Relaxed structures from a DFT study of the reaction N-H* + CoCp(CO)2 → N-Co(CO)2* + CpH (first ligand exchange) on β-Si3N4(0001) with 6.0 NH2 and 6.0 NH per nm²

They can include metastable forms and reference structures, such as a clean host or a free molecule. Learned potentials proposed many of the starting structures, and made any amorphous part.

A slab (C2CoH44N69O2Si45, net moment 2 μB), relaxed in r2SCAN+rVV10 with the first 60 atoms held:
163
Lattice="13.1581 0 0 -6.5791 11.3953 0 0 0 27.5" pbc="T T F"
H 10.907 0.976 6
H 6.859 1.361 6
H 1.971 1.461 6
H 4.328 4.775 6
H 0.28 5.159 6
H 8.55 5.26 6
H -2.251 8.573 6
H 6.859 8.958 6
H 1.971 9.058 6
H 4.546 1.866 6.36
H -0.657 2.727 6.36
H 9.269 3.005 6.359
H -2.033 5.664 6.36
H 5.922 6.525 6.36
H 2.689 6.803 6.359
H 4.546 9.463 6.36
H -0.657 10.323 6.36
H -3.89 10.602 6.359
N 8.772 0 7.197
Si 10.487 0.212 7.197
Si 7.731 1.379 7.197
Si 1.52 2.207 7.197
N -0.203 2.392 7.197
N 4.609 2.426 7.197
N 8.752 2.779 7.197
N 2.193 3.798 7.197
Si 3.908 4.011 7.197
Si 1.152 5.177 7.197
Si 8.099 6.006 7.197
N -1.97 6.225 7.197
N 6.376 6.191 7.197
N 2.173 6.577 7.197
N -4.386 7.597 7.197
Si -2.672 7.809 7.197
Si 7.731 8.975 7.197
Si 1.52 9.804 7.197
N -0.203 9.989 7.197
N 4.609 10.023 7.197
N -4.406 10.375 7.197
N 4.386 0 8.649
N 10.985 1.02 8.649
N 1.97 1.372 8.649
N 6.783 1.406 8.649
Si 5.059 1.591 8.649
Si -1.152 2.42 8.649
Si 9.251 3.586 8.649
N -2.193 3.799 8.649
N 4.406 4.818 8.649
N 0.203 5.205 8.649
N 8.549 5.171 8.649
Si -1.52 5.389 8.649
Si 5.427 6.218 8.649
Si 2.672 7.384 8.649
N 4.386 7.597 8.649
N -2.173 8.617 8.649
N 1.97 8.969 8.649
N 6.782 9.003 8.649
Si 5.059 9.188 8.649
Si -1.152 10.017 8.649
Si -3.908 11.183 8.649
Si 10.487 0.2 10.091
Si 7.735 1.386 10.099
Si 1.506 2.206 10.104
N -0.221 2.391 10.099
N 4.611 2.411 10.093
N 8.762 2.789 10.098
N 2.19 3.797 10.128
Si 3.91 3.997 10.1
Si 1.16 5.19 10.103
Si 8.085 6.009 10.1
N -1.961 6.212 10.095
N 6.359 6.186 10.096
N 2.179 6.593 10.098
N -4.385 7.597 10.125
Si -2.664 7.798 10.102
Si 7.742 8.987 10.098
Si 1.504 9.801 10.11
N -0.221 9.986 10.099
N 4.62 10.014 10.088
N -4.398 10.39 10.096
N 2.191 11.394 10.122
N 10.977 1.016 11.545
N 6.787 1.416 11.545
Si 9.249 3.609 11.549
Si 5.083 9.173 11.536
N 1.943 1.374 11.561
Si 5.068 1.586 11.555
Si -1.164 2.412 11.56
N 4.4 4.8 11.556
N 0.216 5.214 11.557
N 8.541 5.185 11.555
Si -1.501 5.389 11.555
Si 5.409 6.201 11.555
Si 2.658 7.407 11.565
N 4.383 7.594 11.648
N -2.173 8.597 11.559
N 1.952 8.98 11.566
N 6.799 9.005 11.55
Si -1.16 9.999 11.566
Si -3.914 11.197 11.561
N -2.191 3.803 11.652
N -2.194 11.391 11.657
N 4.553 2.456 12.933
N 8.727 2.739 12.924
N 6.416 6.204 12.937
N -2.012 6.254 12.938
N 2.157 6.539 12.95
N 4.58 10.053 12.906
N -4.413 10.318 12.941
Si 10.448 0.201 12.964
Si 7.701 1.376 13.014
Si 1.522 2.202 13.028
N -0.183 2.386 12.963
Si 3.881 4.026 13.019
Si 1.137 5.169 13.026
Si 8.11 6.01 13.016
Si -2.68 7.825 13.025
Si 7.719 8.953 13.02
N -0.161 9.982 12.956
N 8.75 0.018 13.124
Si 1.537 9.785 13.065
N 2.175 3.795 13.18
N -4.385 7.592 13.184
H 4.142 1.821 13.617
H -2.353 5.615 13.65
H 6.077 6.881 13.62
H 4.149 9.419 13.58
H -3.658 10.276 13.625
H -0.514 3.063 13.65
H 2.894 6.516 13.652
H -0.518 10.63 13.655
H 9.164 3.086 13.767
N 6.724 1.323 14.42
N 2.098 1.377 14.432
N 4.313 4.928 14.427
N 0.135 5.089 14.437
N -2.251 8.715 14.44
N 6.71 8.866 14.417
N 8.616 5.167 14.456
N 2.177 9.206 14.53
H 1.802 0.423 14.578
N 10.884 0.733 14.589
H 6.026 2.03 14.586
H 5.287 5.147 14.572
H -0.463 5.886 14.607
H -1.274 8.897 14.616
H 6.012 9.579 14.56
H 8.026 4.397 14.743
H 11.886 0.736 14.754
H 2.069 8.242 14.807
H 10.535 1.639 14.879
H 8.734 5.795 15.241
H 7.117 0.939 15.264
H 2.063 1.913 15.288
H 3.869 4.627 15.283
H 0.652 4.854 15.274
H -2.735 8.441 15.283
H 7.163 8.609 15.282
Co 3.005 10.596 15.572
C 4.142 9.712 16.66
C 8.792 0.216 16.83
O 4.796 9.086 17.364
O 8.294 0.727 17.732

A slab (C2CoH44N69O2Si45), relaxed in r2SCAN+rVV10 with the first 60 atoms held:
163
Lattice="13.1581 0 0 -6.5791 11.3953 0 0 0 27.5" pbc="T T F"
H 10.907 0.976 6
H 6.859 1.361 6
H 1.971 1.461 6
H 4.328 4.775 6
H 0.28 5.159 6
H 8.55 5.26 6
H -2.251 8.573 6
H 6.859 8.958 6
H 1.971 9.058 6
H 4.546 1.866 6.36
H -0.657 2.727 6.36
H 9.269 3.005 6.359
H -2.033 5.664 6.36
H 5.922 6.525 6.36
H 2.689 6.803 6.359
H 4.546 9.463 6.36
H -0.657 10.323 6.36
H -3.89 10.602 6.359
N 8.772 0 7.197
Si 10.487 0.212 7.197
Si 7.731 1.379 7.197
Si 1.52 2.207 7.197
N -0.203 2.392 7.197
N 4.609 2.426 7.197
N 8.752 2.779 7.197
N 2.193 3.798 7.197
Si 3.908 4.011 7.197
Si 1.152 5.177 7.197
Si 8.099 6.006 7.197
N -1.97 6.225 7.197
N 6.376 6.191 7.197
N 2.173 6.577 7.197
N -4.386 7.597 7.197
Si -2.672 7.809 7.197
Si 7.731 8.975 7.197
Si 1.52 9.804 7.197
N -0.203 9.989 7.197
N 4.609 10.023 7.197
N -4.406 10.375 7.197
N 4.386 0 8.649
N 10.985 1.02 8.649
N 1.97 1.372 8.649
N 6.783 1.406 8.649
Si 5.059 1.591 8.649
Si -1.152 2.42 8.649
Si 9.251 3.586 8.649
N -2.193 3.799 8.649
N 4.406 4.818 8.649
N 0.203 5.205 8.649
N 8.549 5.171 8.649
Si -1.52 5.389 8.649
Si 5.427 6.218 8.649
Si 2.672 7.384 8.649
N 4.386 7.597 8.649
N -2.173 8.617 8.649
N 1.97 8.969 8.649
N 6.782 9.003 8.649
Si 5.059 9.188 8.649
Si -1.152 10.017 8.649
Si -3.908 11.183 8.649
N 8.777 0 10.129
Si 10.498 0.195 10.102
Si 7.739 1.388 10.099
Si 1.508 2.208 10.102
N -0.218 2.388 10.092
N 4.62 2.416 10.093
N 8.762 2.786 10.089
N 2.196 3.798 10.128
Si 3.916 4 10.103
Si 1.161 5.186 10.101
Si 8.085 6.009 10.099
N -1.963 6.208 10.094
N 6.359 6.198 10.095
N 2.184 6.591 10.094
N -4.389 7.601 10.125
Si -2.665 7.795 10.1
Si 7.738 8.992 10.101
Si 1.508 9.807 10.098
N -0.215 9.991 10.091
N 4.616 10 10.123
N -4.399 10.39 10.093
Si 9.243 3.599 11.548
N 8.538 5.172 11.543
N -2.158 8.597 11.548
Si -1.173 10.011 11.544
N 4.381 0.004 11.636
N 11.013 0.978 11.56
N 1.955 1.376 11.554
N 6.794 1.409 11.55
Si 5.075 1.587 11.554
Si -1.156 2.405 11.557
N 10.964 3.789 11.644
N 4.414 4.805 11.555
N 0.219 5.211 11.552
Si -1.501 5.377 11.554
Si 5.423 6.208 11.562
Si 2.671 7.397 11.555
N 1.962 8.978 11.556
N 6.801 9.038 11.562
Si 5.095 9.186 11.596
Si -3.914 11.199 11.556
N 4.39 7.607 11.672
N -0.141 2.43 12.928
N 4.576 2.453 12.938
N 8.732 2.729 12.924
N -1.993 6.246 12.937
N 6.436 6.212 12.934
N 2.185 6.507 12.928
N -0.177 10.036 12.926
N -4.399 10.32 12.937
Si 10.468 0.265 13.038
Si 7.718 1.361 13.015
Si 1.549 2.204 13.022
Si 3.908 4.025 13.022
Si 1.149 5.149 13.015
Si 8.133 6.003 13.008
Si -2.66 7.818 13.013
Si 7.744 8.95 13.018
Si 1.503 9.807 13.007
N -4.359 7.585 13.137
N 4.588 10.024 13.093
N 2.205 3.793 13.18
N 2.197 11.385 13.175
H 3.865 9.404 13.497
H 4.167 1.822 13.627
H 9.496 2.694 13.601
H -0.478 3.113 13.606
H -2.414 5.619 13.623
H 2.95 6.446 13.601
H 6.111 6.9 13.615
H -3.651 10.295 13.628
H -0.521 10.705 13.614
N 10.863 1.323 14.341
N 6.738 1.271 14.432
N 2.101 1.37 14.428
N 4.341 4.936 14.422
N 0.155 5.081 14.425
N 8.698 5.179 14.417
H 1.773 7.947 14.405
N -2.238 8.718 14.423
N 6.765 8.799 14.41
N 2.038 8.923 14.382
H 11.843 1.49 14.519
H 1.757 0.432 14.581
H 6.081 2.016 14.606
H 8.369 4.237 14.576
H 5.315 5.159 14.564
H -0.513 5.824 14.568
H -1.264 8.919 14.592
H 7.344 8.363 15.122
Co 5.41 9.821 15.093
H 10.37 1.147 15.203
H 7.227 0.999 15.274
H 2.058 1.912 15.28
H 3.896 4.643 15.28
H 0.646 4.854 15.278
H 8.67 5.725 15.267
H -2.712 8.439 15.27
H 1.894 9.37 15.275
C 4.024 10.358 15.959
C 6.295 10.062 16.503
O 3.159 10.653 16.673
O 6.945 10.264 17.435

A slab (C2CoH44N69O2Si45, net moment 2 μB), relaxed in r2SCAN+rVV10 with the first 60 atoms held:
163
Lattice="13.1581 0 0 -6.5791 11.3953 0 0 0 27.5" pbc="T T F"
H 10.907 0.976 6
H 6.859 1.361 6
H 1.971 1.461 6
H 4.328 4.775 6
H 0.28 5.159 6
H 8.55 5.26 6
H -2.251 8.573 6
H 6.859 8.958 6
H 1.971 9.058 6
H 4.546 1.866 6.36
H -0.657 2.727 6.36
H 9.269 3.005 6.359
H -2.033 5.664 6.36
H 5.922 6.525 6.36
H 2.689 6.803 6.359
H 4.546 9.463 6.36
H -0.657 10.323 6.36
H -3.89 10.602 6.359
N 8.772 0 7.197
Si 10.487 0.212 7.197
Si 7.731 1.379 7.197
Si 1.52 2.207 7.197
N -0.203 2.392 7.197
N 4.609 2.426 7.197
N 8.752 2.779 7.197
N 2.193 3.798 7.197
Si 3.908 4.011 7.197
Si 1.152 5.177 7.197
Si 8.099 6.006 7.197
N -1.97 6.225 7.197
N 6.376 6.191 7.197
N 2.173 6.577 7.197
N -4.386 7.597 7.197
Si -2.672 7.809 7.197
Si 7.731 8.975 7.197
Si 1.52 9.804 7.197
N -0.203 9.989 7.197
N 4.609 10.023 7.197
N -4.406 10.375 7.197
N 4.386 0 8.649
N 10.985 1.02 8.649
N 1.97 1.372 8.649
N 6.783 1.406 8.649
Si 5.059 1.591 8.649
Si -1.152 2.42 8.649
Si 9.251 3.586 8.649
N -2.193 3.799 8.649
N 4.406 4.818 8.649
N 0.203 5.205 8.649
N 8.549 5.171 8.649
Si -1.52 5.389 8.649
Si 5.427 6.218 8.649
Si 2.672 7.384 8.649
N 4.386 7.597 8.649
N -2.173 8.617 8.649
N 1.97 8.969 8.649
N 6.782 9.003 8.649
Si 5.059 9.188 8.649
Si -1.152 10.017 8.649
Si -3.908 11.183 8.649
N 8.776 0 10.137
Si 10.497 0.196 10.099
Si 7.738 1.389 10.104
Si 1.506 2.207 10.102
N -0.221 2.392 10.096
N 4.621 2.414 10.096
N 8.763 2.79 10.098
N 2.193 3.798 10.13
Si 3.915 3.998 10.102
Si 1.159 5.188 10.1
Si 8.084 6.01 10.101
N -1.964 6.212 10.093
N 6.359 6.188 10.094
N 2.176 6.592 10.093
N 8.77 7.598 10.126
Si -2.669 7.799 10.101
Si 7.737 8.99 10.11
Si 1.505 9.804 10.102
N -0.218 9.993 10.093
N 4.616 10.007 10.095
N -4.398 10.391 10.093
Si 5.087 9.165 11.546
N 4.384 0.005 11.643
N 11.003 0.992 11.564
N 1.943 1.375 11.557
N 6.801 1.418 11.563
Si 5.077 1.589 11.559
Si -1.163 2.415 11.556
Si 9.245 3.61 11.552
N 4.413 4.797 11.558
N 0.215 5.218 11.554
N 8.528 5.178 11.557
Si -1.505 5.394 11.555
Si 5.415 6.202 11.556
Si 2.665 7.4 11.552
N 4.383 7.589 11.634
N -2.168 8.601 11.551
N 1.947 8.975 11.559
N 6.797 9.027 11.563
Si -1.171 10.008 11.551
Si -3.915 11.196 11.558
N -2.194 3.803 11.652
N 4.566 2.453 12.942
N 8.755 2.719 12.93
N 6.413 6.229 12.942
N -2.02 6.26 12.935
N 2.178 6.524 12.935
N -0.167 10.025 12.931
N 4.535 10.006 12.935
N -4.403 10.321 12.933
Si 10.46 0.188 12.995
Si 7.72 1.362 13.032
Si 1.541 2.209 13.021
N -0.164 2.447 12.952
Si 3.898 4.025 13.023
Si 1.149 5.166 13.014
Si 8.109 6.025 13.015
Si -2.694 7.834 13.018
Si 1.518 9.797 13.024
Si 7.691 8.978 13.07
N 2.191 3.8 13.177
N -4.391 7.604 13.166
N 2.189 11.391 13.204
H 4.143 1.821 13.622
H -0.442 3.215 13.57
H -2.417 5.626 13.626
H 2.939 6.47 13.613
H 6.092 6.942 13.602
H 4.05 9.355 13.557
H -3.653 10.287 13.622
H -0.526 10.674 13.629
H 9.365 2.903 13.715
H 11.94 1.477 14.27
N 6.741 1.312 14.445
N 2.109 1.373 14.416
N 4.325 4.936 14.424
N 0.138 5.088 14.417
N 8.645 5.177 14.435
N -2.25 8.727 14.425
N 2.067 8.956 14.419
H 1.824 0.41 14.526
N 11.178 0.826 14.465
H 1.783 7.995 14.539
N 6.714 8.954 14.462
H 6.05 2.031 14.597
H 8.162 4.315 14.648
H 5.292 5.191 14.555
H -0.519 5.843 14.555
H -1.273 8.902 14.605
H 10.557 1.209 15.165
H 7.239 8.486 15.197
Co 5.613 10.4 15.166
H 7.183 1.008 15.299
H 2.024 1.878 15.287
H 3.892 4.639 15.287
H 0.63 4.869 15.272
H 8.656 5.771 15.255
H -2.749 8.486 15.269
H 2.03 9.467 15.288
C 4.415 9.746 16.335
C 6.718 11.084 16.417
O 3.78 9.283 17.176
O -5.671 11.286 17.248

A slab (C2CoH44N69O2Si45, net moment 2 μB), relaxed in r2SCAN+rVV10 with the first 60 atoms held:
163
Lattice="13.1581 0 0 -6.5791 11.3953 0 0 0 27.5" pbc="T T F"
H 10.907 0.976 6
H 6.859 1.361 6
H 1.971 1.461 6
H 4.328 4.775 6
H 0.28 5.159 6
H 8.55 5.26 6
H -2.251 8.573 6
H 6.859 8.958 6
H 1.971 9.058 6
H 4.546 1.866 6.36
H -0.657 2.727 6.36
H 9.269 3.005 6.359
H -2.033 5.664 6.36
H 5.922 6.525 6.36
H 2.689 6.803 6.359
H 4.546 9.463 6.36
H -0.657 10.323 6.36
H -3.89 10.602 6.359
N 8.772 0 7.197
Si 10.487 0.212 7.197
Si 7.731 1.379 7.197
Si 1.52 2.207 7.197
N -0.203 2.392 7.197
N 4.609 2.426 7.197
N 8.752 2.779 7.197
N 2.193 3.798 7.197
Si 3.908 4.011 7.197
Si 1.152 5.177 7.197
Si 8.099 6.006 7.197
N -1.97 6.225 7.197
N 6.376 6.191 7.197
N 2.173 6.577 7.197
N -4.386 7.597 7.197
Si -2.672 7.809 7.197
Si 7.731 8.975 7.197
Si 1.52 9.804 7.197
N -0.203 9.989 7.197
N 4.609 10.023 7.197
N -4.406 10.375 7.197
N 4.386 0 8.649
N 10.985 1.02 8.649
N 1.97 1.372 8.649
N 6.783 1.406 8.649
Si 5.059 1.591 8.649
Si -1.152 2.42 8.649
Si 9.251 3.586 8.649
N -2.193 3.799 8.649
N 4.406 4.818 8.649
N 0.203 5.205 8.649
N 8.549 5.171 8.649
Si -1.52 5.389 8.649
Si 5.427 6.218 8.649
Si 2.672 7.384 8.649
N 4.386 7.597 8.649
N -2.173 8.617 8.649
N 1.97 8.969 8.649
N 6.782 9.003 8.649
Si 5.059 9.188 8.649
Si -1.152 10.017 8.649
Si -3.908 11.183 8.649
N 8.776 0 10.137
Si 10.497 0.197 10.099
Si 7.738 1.389 10.104
Si 1.506 2.207 10.102
N -0.221 2.392 10.097
N 4.621 2.414 10.096
N 8.763 2.79 10.098
N 2.193 3.798 10.13
Si 3.915 3.998 10.102
Si 1.159 5.188 10.1
Si 8.084 6.01 10.101
N -1.964 6.212 10.093
N 6.359 6.188 10.094
N 2.176 6.592 10.093
N 8.77 7.598 10.126
Si -2.669 7.799 10.101
Si 7.737 8.99 10.11
Si 1.505 9.805 10.102
N -0.218 9.993 10.093
N 4.616 10.007 10.094
N -4.398 10.391 10.093
Si 5.086 9.165 11.546
N 4.384 0.005 11.643
N 11.003 0.992 11.565
N 1.943 1.375 11.557
N 6.801 1.418 11.562
Si 5.077 1.589 11.559
Si -1.163 2.415 11.557
Si 9.245 3.61 11.552
N 4.412 4.797 11.557
N 0.214 5.218 11.554
N 8.528 5.178 11.557
Si -1.505 5.394 11.555
Si 5.415 6.202 11.556
Si 2.665 7.401 11.552
N 4.383 7.589 11.634
N -2.169 8.601 11.551
N 1.947 8.975 11.559
N 6.797 9.027 11.564
Si -1.171 10.008 11.551
Si -3.915 11.196 11.557
N -2.194 3.803 11.652
N 4.565 2.453 12.942
N 8.755 2.719 12.929
N 6.413 6.228 12.942
N -2.021 6.26 12.935
N 2.177 6.525 12.935
N -0.167 10.026 12.931
N 4.534 10.006 12.932
N -4.402 10.321 12.933
Si 10.46 0.187 12.996
Si 7.72 1.362 13.032
Si 1.541 2.209 13.021
N -0.165 2.446 12.953
Si 3.898 4.026 13.023
Si 1.149 5.166 13.014
Si 8.109 6.025 13.015
Si -2.695 7.835 13.018
Si 1.518 9.797 13.024
Si 7.69 8.979 13.072
N 2.191 3.8 13.177
N 8.766 7.605 13.168
N 2.189 11.392 13.205
H 4.141 1.821 13.621
H -0.442 3.214 13.57
H -2.418 5.626 13.625
H 2.938 6.471 13.613
H 6.09 6.94 13.603
H 4.058 9.355 13.561
H -3.651 10.285 13.621
H -0.525 10.676 13.628
H 9.362 2.907 13.717
H 11.94 1.474 14.27
N 6.74 1.314 14.444
N 2.111 1.374 14.415
N 4.323 4.936 14.424
N 0.137 5.088 14.416
N 8.645 5.175 14.435
N -2.249 8.729 14.425
N 2.066 8.956 14.42
H 1.831 0.409 14.525
N 11.178 0.823 14.466
H 1.78 7.996 14.541
N 6.714 8.96 14.464
H 6.047 2.031 14.594
H 8.158 4.314 14.647
H 5.291 5.189 14.558
H -0.52 5.843 14.553
H -1.271 8.905 14.599
H 10.555 1.211 15.163
H 7.236 8.488 15.198
Co 5.618 10.406 15.181
H 7.18 1.011 15.299
H 2.029 1.878 15.287
H 3.889 4.639 15.286
H 0.629 4.871 15.272
H 8.655 5.768 15.255
H -2.743 8.482 15.27
H 2.032 9.469 15.288
C 4.425 9.714 16.336
C 6.701 11.111 16.438
O 3.81 9.213 17.169
O -5.701 11.362 17.267

A slab (C2CoH44N69O2Si45), relaxed in r2SCAN+rVV10 with the first 60 atoms held:
163
Lattice="13.1581 0 0 -6.5791 11.3953 0 0 0 27.5" pbc="T T F"
H 10.907 0.976 6
H 6.859 1.361 6
H 1.971 1.461 6
H 4.328 4.775 6
H 0.28 5.159 6
H 8.55 5.26 6
H -2.251 8.573 6
H 6.859 8.958 6
H 1.971 9.058 6
H 4.546 1.866 6.36
H -0.657 2.727 6.36
H 9.269 3.005 6.359
H -2.033 5.664 6.36
H 5.922 6.525 6.36
H 2.689 6.803 6.359
H 4.546 9.463 6.36
H -0.657 10.323 6.36
H -3.89 10.602 6.359
N 8.772 0 7.197
Si 10.487 0.212 7.197
Si 7.731 1.379 7.197
Si 1.52 2.207 7.197
N -0.203 2.392 7.197
N 4.609 2.426 7.197
N 8.752 2.779 7.197
N 2.193 3.798 7.197
Si 3.908 4.011 7.197
Si 1.152 5.177 7.197
Si 8.099 6.006 7.197
N -1.97 6.225 7.197
N 6.376 6.191 7.197
N 2.173 6.577 7.197
N -4.386 7.597 7.197
Si -2.672 7.809 7.197
Si 7.731 8.975 7.197
Si 1.52 9.804 7.197
N -0.203 9.989 7.197
N 4.609 10.023 7.197
N -4.406 10.375 7.197
N 4.386 0 8.649
N 10.985 1.02 8.649
N 1.97 1.372 8.649
N 6.783 1.406 8.649
Si 5.059 1.591 8.649
Si -1.152 2.42 8.649
Si 9.251 3.586 8.649
N -2.193 3.799 8.649
N 4.406 4.818 8.649
N 0.203 5.205 8.649
N 8.549 5.171 8.649
Si -1.52 5.389 8.649
Si 5.427 6.218 8.649
Si 2.672 7.384 8.649
N 4.386 7.597 8.649
N -2.173 8.617 8.649
N 1.97 8.969 8.649
N 6.782 9.003 8.649
Si 5.059 9.188 8.649
Si -1.152 10.017 8.649
Si -3.908 11.183 8.649
N 8.774 0.001 10.129
Si 10.503 0.191 10.106
Si 7.742 1.392 10.098
Si 1.509 2.206 10.102
N -0.215 2.392 10.092
N 4.616 2.414 10.093
N 8.762 2.791 10.091
N 2.197 3.796 10.13
Si 3.918 4.001 10.101
Si 1.162 5.182 10.097
Si 8.089 6.014 10.098
N -1.962 6.212 10.095
N 6.364 6.192 10.092
N 2.186 6.583 10.089
N -4.391 7.609 10.133
Si -2.667 7.8 10.102
Si 7.718 8.995 10.114
Si 1.51 9.811 10.079
N -0.213 9.995 10.089
N 4.618 9.998 10.129
N -4.401 10.39 10.096
Si 9.254 3.605 11.546
N 8.549 5.177 11.541
Si 2.688 7.39 11.537
N 1.963 8.966 11.521
N 4.396 0 11.645
N 10.988 1.007 11.551
N 1.962 1.376 11.555
N 6.794 1.43 11.55
Si 5.076 1.59 11.552
Si -1.16 2.404 11.554
N -2.186 3.796 11.643
N 4.419 4.804 11.555
N 0.224 5.218 11.552
Si -1.496 5.38 11.552
Si 5.43 6.212 11.559
N -2.139 8.594 11.552
N 6.782 9.028 11.583
Si -1.153 10.008 11.551
Si -3.904 11.198 11.553
N 4.393 7.594 11.668
Si 5.042 9.213 11.667
N -0.146 2.423 12.93
N 4.572 2.45 12.941
N 8.74 2.762 12.938
N -1.975 6.241 12.946
N 6.447 6.21 12.933
N 2.198 6.513 12.936
Si 1.568 9.871 12.921
N -0.132 10.029 12.934
N -4.376 10.313 12.934
Si 10.495 0.229 13.027
Si 7.717 1.404 13.013
Si 1.546 2.206 13.018
Si 3.91 4.022 13.015
Si 1.147 5.149 13.015
Si 8.143 5.998 13.008
Si -2.642 7.811 13.012
Si 7.778 8.934 12.996
N -4.335 7.575 13.138
N 4.488 10.033 13.075
N 8.77 0.045 13.164
N 2.205 3.797 13.178
H 3.01 6.36 13.543
H 4.144 1.819 13.619
H 9.517 2.685 13.598
H -0.49 3.094 13.616
H -2.416 5.614 13.619
H 6.132 6.901 13.615
H -3.617 10.272 13.613
H -0.448 10.748 13.587
H 1.93 7.899 14.056
N 2.068 8.895 14.313
N 6.724 1.298 14.426
N 10.864 1.25 14.382
N 2.108 1.372 14.423
N 4.336 4.953 14.408
N 0.164 5.09 14.43
N 8.71 5.187 14.425
N -2.221 8.725 14.417
N 6.824 8.796 14.409
H 5.311 5.183 14.54
H -1.252 8.974 14.542
H 6.09 9.484 14.487
H 1.79 0.422 14.552
H 11.832 1.443 14.592
H 6.048 2.032 14.579
H 8.394 4.241 14.577
H -0.523 5.817 14.564
Co 3.886 9.378 14.921
H 1.468 9.09 15.109
H 10.339 1.057 15.222
H 7.231 1.08 15.273
H 2.031 1.901 15.281
H 3.9 4.664 15.273
H 0.661 4.879 15.284
H 8.641 5.739 15.269
H -2.639 8.403 15.279
H 7.319 8.685 15.283
C 4.947 10.306 15.915
C 3.649 8.395 16.291
O 5.494 10.919 16.724
O 3.549 7.638 17.154

A slab (C2CoH44N69O2Si45, net moment 2 μB), relaxed in r2SCAN+rVV10 with the first 60 atoms held:
163
Lattice="13.1581 0 0 -6.5791 11.3953 0 0 0 27.5" pbc="T T F"
H 10.907 0.976 6
H 6.859 1.361 6
H 1.971 1.461 6
H 4.328 4.775 6
H 0.28 5.159 6
H 8.55 5.26 6
H -2.251 8.573 6
H 6.859 8.958 6
H 1.971 9.058 6
H 4.546 1.866 6.36
H -0.657 2.727 6.36
H 9.269 3.005 6.359
H -2.033 5.664 6.36
H 5.922 6.525 6.36
H 2.689 6.803 6.359
H 4.546 9.463 6.36
H -0.657 10.323 6.36
H -3.89 10.602 6.359
N 8.772 0 7.197
Si 10.487 0.212 7.197
Si 7.731 1.379 7.197
Si 1.52 2.207 7.197
N -0.203 2.392 7.197
N 4.609 2.426 7.197
N 8.752 2.779 7.197
N 2.193 3.798 7.197
Si 3.908 4.011 7.197
Si 1.152 5.177 7.197
Si 8.099 6.006 7.197
N -1.97 6.225 7.197
N 6.376 6.191 7.197
N 2.173 6.577 7.197
N -4.386 7.597 7.197
Si -2.672 7.809 7.197
Si 7.731 8.975 7.197
Si 1.52 9.804 7.197
N -0.203 9.989 7.197
N 4.609 10.023 7.197
N -4.406 10.375 7.197
N 4.386 0 8.649
N 10.985 1.02 8.649
N 1.97 1.372 8.649
N 6.783 1.406 8.649
Si 5.059 1.591 8.649
Si -1.152 2.42 8.649
Si 9.251 3.586 8.649
N -2.193 3.799 8.649
N 4.406 4.818 8.649
N 0.203 5.205 8.649
N 8.549 5.171 8.649
Si -1.52 5.389 8.649
Si 5.427 6.218 8.649
Si 2.672 7.384 8.649
N 4.386 7.597 8.649
N -2.173 8.617 8.649
N 1.97 8.969 8.649
N 6.782 9.003 8.649
Si 5.059 9.188 8.649
Si -1.152 10.017 8.649
Si -3.908 11.183 8.649
N 8.773 0 10.128
Si 10.499 0.197 10.104
Si 7.742 1.392 10.1
Si 1.505 2.208 10.1
N -0.218 2.396 10.093
N 4.617 2.411 10.094
N 8.756 2.798 10.095
N 2.193 3.798 10.131
Si 3.914 3.997 10.099
Si 1.158 5.188 10.101
Si 8.087 6.009 10.102
N -1.962 6.214 10.095
N 6.362 6.191 10.094
N 2.182 6.588 10.093
N -4.386 7.601 10.136
Si -2.665 7.799 10.103
Si 7.73 8.988 10.104
Si 1.51 9.808 10.093
N -0.216 9.983 10.095
N 4.616 10.005 10.103
N -4.398 10.388 10.095
N 10.978 1.014 11.548
Si 5.082 1.581 11.55
Si 2.677 7.396 11.549
N 1.962 8.97 11.543
Si -3.902 11.2 11.549
N 1.96 1.376 11.552
N 6.799 1.42 11.554
Si -1.169 2.406 11.553
Si 9.246 3.606 11.557
N -2.193 3.803 11.648
N 4.414 4.799 11.552
N 0.216 5.228 11.557
N 8.531 5.182 11.559
Si -1.506 5.388 11.557
Si 5.415 6.21 11.551
N -2.164 8.597 11.563
N 6.788 9.014 11.561
Si 5.055 9.214 11.61
Si -1.151 9.998 11.561
N -2.182 11.388 11.649
N 4.389 7.596 11.656
N -0.149 2.426 12.926
N 4.565 2.44 12.93
N 8.748 2.745 12.945
N 6.423 6.219 12.936
N -2.024 6.251 12.942
N 2.186 6.521 12.942
N -0.132 10.013 12.944
N -4.392 10.325 12.934
Si 10.51 0.2 13.023
Si 7.73 1.377 13.016
Si 1.541 2.21 13.013
Si 3.903 4.009 13.006
Si 1.146 5.159 13.017
Si 8.116 6.007 13.025
Si -2.685 7.824 13.024
Si 7.733 8.969 12.997
Si 1.574 9.839 12.979
N 4.553 10.035 12.993
N 8.784 0.021 13.18
N 2.198 3.8 13.176
N 8.763 7.601 13.197
H 4.147 1.811 13.615
H 9.535 2.654 13.592
H -0.492 3.098 13.611
H -2.442 5.615 13.621
H 2.973 6.425 13.586
H -3.629 10.264 13.608
H -0.457 10.72 13.606
H 6.019 6.805 13.661
N 10.903 1.204 14.384
N 6.725 1.287 14.423
N 2.109 1.385 14.422
N 4.355 4.891 14.415
N 0.148 5.094 14.424
N 8.671 5.182 14.435
H 1.789 7.978 14.366
N -2.246 8.737 14.424
N 2.102 8.947 14.411
H -1.269 8.967 14.54
N 6.744 9.055 14.452
H 1.835 0.423 14.554
H 11.873 1.421 14.558
H 6.051 2.027 14.558
H 8.398 4.218 14.556
H 5.338 5.035 14.592
H -0.532 5.829 14.554
H 6.483 10.02 14.632
Co 4.298 8.982 14.667
H 10.412 0.997 15.24
H 1.716 9.376 15.247
H 7.231 1.094 15.277
H 2.051 1.914 15.281
H 3.869 4.634 15.262
H 0.633 4.878 15.284
H 8.617 5.705 15.297
H -2.659 8.417 15.289
H 7.245 8.705 15.262
C 4.379 7.536 15.758
C 4.267 10.06 16.108
O 4.439 6.838 16.671
O 4.169 10.657 17.087
